Simulation summary

DFT-r2SCAN gives NbV4Co5 (#123) (at the lattice parameters of NbV4Rh5) an average distance from each atom to its closest neighbor of 2.613 Å and a mean distance between the cobalt site and the 12 closest atoms of 2.701 Å.